Calculated properties

r2SCAN+rVV10//rev-vdW-DF2 predicts that the reaction CH3CCH2* → CH2CCH2* + H* on Mo/Si-terminated tetragonal MoSi2(110) (remark: not checked against measurements) has a ΔE_rxn (species adsorbed separately) of 0.09 eV.

G0W0@ωB97X-D3(BJ)//ωB97X-D3(BJ) gives gaseous CoF(OH) (name: fluoro(hydroxo)cobalt) (remark: not checked against measurements) an electron binding energy of occupied level 13, numbered downward from the highest with degenerate levels taken together of 15.0 eV, an electron binding energy of occupied level 14, numbered downward from the highest with degenerate levels taken together of 15.6 eV, an electron binding energy of occupied level 15, numbered downward from the highest with degenerate levels taken together of 15.9 eV, an electron binding energy of occupied level 16, numbered downward from the highest with degenerate levels taken together of 17.0 eV, an electron binding energy of occupied level 17, numbered downward from the highest with degenerate levels taken together of 17.6 eV and an electron binding energy of occupied level 18, numbered downward from the highest with degenerate levels taken together of 30.5 eV.

HSE06 ΔSCF on r2SCAN+rVV10 geometries gives a C atom (in C9H17N2Zr; bonded to 3 H and N; one of 4 alike) of the adsorbed product of the step O-H* + ZrCp(NMe2)3 → O-Zr(C5H5)(NMe2)2* + HNMe2 on hydroxylated β-Ga2O3(010) at a terminal OH coverage of 5.8 nm⁻² and a bridging OH coverage of 5.8 nm⁻² (surface coverage 0.73 nm⁻²) (remark: its lab check passed, but had no case like this; the product may have lower forms) a C 1s BE (vs. E_vac of the adsorbate-free surface, one-point calibration to experiment) of 290.37 eV.

LC-ωPBE-D3(BJ)/SMD//B3LYP-D4 gives the Si(CH3)3-NHSiH3 + HF2⁻ + NH4⁺ reaction (aqueous, Si-N cleavage, SiCN cluster model) (3 more waters included explicitly, 1 mol dm⁻³ etchant with its components already associated, proceeds directly with no adduct) (remark: this method missed its lab check; the change with temperature is unreliable; ωB97M-V's Si-N barriers are far below those from measured etch rates) a log10(k_Eyring/s⁻¹) per bond at 80 °C with 1 mol/L pre-associated etchant of 2.6.

ωB97M-V/SMD//B3LYP-D4 gives the aqueous reaction of HOCl with GeH2(GeH3)-GeH3 (a model cluster for germanium) that oxidizes the Ge–Ge bond (oxidation by a one-step mechanism, 1 mol dm⁻³ etchant, 3 explicit water molecules added) (remark: this method missed its lab check; the change with temperature is unreliable; B3LYP-D4 and ωB97M-V disagree, so the saddle may be misplaced; only the oxidant's O transfer was searched, and its Cl transfer may be much faster; ωB97M-V's barriers for Ge and SiGe are far above those from measured etch rates) a log10 of the pseudo-first-order Eyring rate constant per bond in s⁻¹ at 80 °C and 1 mol/L etchant of -9.5.

PBEsol on HSE06 geometries predicts that N_{C}-Ti_{Si} in 4H-carborundum (P63mc) (4H polytype, charge 0, spin 1/2, on the hexagonal site of C and the quasi-cubic site of Si, about Cs symmetry, nucleus: N with 3 Si at 1.83 Å and 1 Ti at 2.11 Å, part of the defect, 2.11 Å from the atom with the most spin) has a ¹⁴N isotropic hyperfine coupling constant of 0.81 MHz, a nitrogen-14 anisotropic hyperfine parameter (A∥ − a)/2 of 0.86 MHz, a quadrupolar coupling constant CQ for nitrogen-14 of -1.65 MHz and a net unpaired spin inside the atomic Voronoi polyhedron of 0.032 electrons.

r2SCAN+rVV10 on rev-vdW-DF2 geometries gives an ordered monolayer of the aminosilane C22H49NSi (O-H* + R-SiMe2(NMe2) → O-SiMe2R* + HNMe2, R = octadecyl) on hydroxylated rutile SnO2(110), with 4.7 terminal OH and 4.7 bridging OH per nm² (remark: this kind of calculation missed its lab check; sensitive to the slab's thickness) a packing density with the lower energy per molecule (2.33 vs. 3.11) of 2.33 molecules/nm².

HSE06-D3//r2SCAN+rVV10 gives the WCl5/β-Si3N4(0001) adsorption system, bare surface (molecular adsorbate, areal density 0.67 nm⁻²) (remark: not checked against measurements; partly dissociated, with a bond stretched by over 18%; the surface is metastable, as it has a lower form) an E_ads (negative for stable adsorption) of -5.62 eV.